DFT results

* Si₂SO₃ (C2, monoclinic), C2 ordered phase, 38% dissimilar pairs: HSE06 hybrid DFT ΔE relative to the C2 ordered structure (54% unlike pairs) -19.44 meV atom⁻¹